First-principles data

We ran DFT (r2SCAN) on InLiNa2Br4Cl2 (space group No. 1) and found that its conduction-band effective mass is 0.77 m_e.
When La2ScIn3Te6 (space group Cm) is calculated with TM (remark: doubtful), the conduction-band effective mass is 0.56 m_e.
When AlGa3BP5 (space group No. 160) is calculated with hybrid DFT (HSE06), the conduction-band effective mass is 0.23 m_e.
When zinc germanium nitride (space group No. 166) is calculated with DFT (r2SCAN), the conduction-band effective mass is 0.35 m_e.